Simulation summary

Si(100)-(2×1), with one OH and one H on each dimer, and every OH on the same side of the row, (dimethylamino)trimethylsilane adsorbed, 1.18 nm² cell, gas at 10 Pa by transition-state theory on optB88-vdW//r²SCAN+rVV10 (remark: not checked against measurements) -> log10 of the equilibrium fractional coverage of the molecular (non-dissociated) precursor state at 250 °C, ignoring its reactions -5.2
hydroxylated MgO(111) with 13.1 bridging OH per nm², reaction O-H* + MgCp2 → O-Mg(C5H5)* + CpH (first ligand exchange), 0.91 nm² supercell by transition-state theory on rev-vdW-DF2//r²SCAN+rVV10 (remark: r2SCAN+rVV10 missed its lab check on barriers; a higher saddle may lie on the way; crowded by its periodic images) -> log₁₀ of the first-order rate constant for reaction from the adsorbed state, in s⁻¹, at 100 °C 3.1, log₁₀ of the first-order rate constant for reaction from the adsorbed state, in s⁻¹, at 200 °C 5.2, log₁₀ of the first-order rate constant for reaction from the adsorbed state, in s⁻¹, at 300 °C 6.5, log₁₀ of the first-order rate constant for reaction from the adsorbed state, in s⁻¹, at 400 °C 7.5